Computed values

1. Sr2PdGe2 (C2/m): vdW-DF3-opt2 calculated bandgap energy 0.00 eV
2. Pt5PdB4 (C2): HSE06 calculated bandgap energy 0.00 eV
3. Sc2As (P-62m): HSE06 calculated bandgap energy 0.00 eV
4. Ni4Ir, (100)-oriented slab, thickness ≈ 8 Å, indexed as {310} in the underlying cubic cell, Cu substituted for the outermost Ni: HSE06 calculated bandgap energy 0.00 eV
5. HfTaNb (I4mm), (100) surface, 6.7 Å film: HSE06 calculated bandgap energy 0.00 eV
6. In2AlN2P (Imm2): rSCAN calculated bandgap energy 0.31 eV
7. SnGeTeS3 (P1): HSEsol calculated bandgap energy 2.09 eV
8. Hg2CdZnS3Se (Pm): r²SCAN calculated bandgap energy 0.45 eV
9. orthorhombic NiGe(010) (Pnma), 6.9 Å thin film: PBEsol calculated bandgap energy 0.00 eV
10. Zn5Sc4Ca(101) (P4/mmm), 9.9 Å thin film: HISS calculated bandgap energy 0.00 eV
11. Ga2Cu3Mg(10-10) (P6_3/mmc), 7.2 Å thin film: HISS calculated bandgap energy 0.00 eV
12. Ir3Ni (P4/mmm): PBEsol+DMFT calculated bandgap energy 0.00 eV